Computed values

CaYO2Cl (C2/m), S substituting for Cl, 1 in 6
functional: SevenNet-l3i5+D3(BJ) (machine-learned potential)
ΔE_sub: 2.40 eV

CuGa3In (P2_1/m)
functional: DFT (PBEsol)
bulk modulus B: 69 GPa